## Cs2AgAuS2 [P-6m2, No. 187], P-6m2 ordered phase, 50% dissimilar pairs
DFT (PBEsol) results
volume per atom: 28 Å^3/atom

## ZrSn [Cmcm, No. 63]
r2SCAN+SOC results
average DOS within approximately ±0.2 eV of the Fermi level: 0.461 states/eV per atom
mean Fermi speed: 3.592 10⁵ m/s

## K2PbSnGeSe4 [Cm, No. 8]
CAM-B3LYP results
calculated band gap: 4.0 eV

## LaNiSb [P6_3/mmc, No. 194], +3.6% biaxial strain in (10-10), no Poisson relaxation
WC results
average DOS within approximately ±0.2 eV of the Fermi level: 0.575 states/eV per atom

## TaW7 [Immm, No. 71]
PET-MAD-S 1.6 (machine-learned potential) results
bulk modulus K: 222 GPa

## ordered SnSe0.5Te0.5 [Cm, No. 8]
rev-vdW-DF2 results
calculated direct gap E_g,dir: 0.646 eV

## Pt2PbGe2 [P6_3/mmc, No. 194]
r2SCAN+SOC results
average DOS within approximately ±0.2 eV of the Fermi level: 0.347 states/eV per atom

## MgTi2O4 [Fd-3m], -2.4% uniaxial strain along [111]
GFN1-xTB (tight binding) results
calculated band gap: 0.0 eV

## ordered In0.2Ga0.2Al0.6Sb [Cm, No. 8], (001) plane strained biaxially by -0.8%
PET-OMat-S+D3(BJ) (machine-learned potential) results
strain energy: 0.914 meV per atom
mean in-plane stress σ_∥ (positive = tensile): -0.608 GPa

## indium oxide (In2O3) [C2/m, No. 12]
hybrid DFT (HSE06) results
calculated direct gap E_g,dir: 2.553 eV
lab value: In2O3 (cubic bixbyite, Ia-3): optical gap 3.75 eV

## SrPd3B [Imma, No. 74]
MACE-MPA-0 (machine-learned potential) results
remark: without LO-TO splitting
highest-frequency Γ mode without LO–TO splitting: 423 1/cm

## Pt4CuAl3 [P2/m, No. 10]
DFT (PBEsol) results
volume per atom: 14 Å^3/atom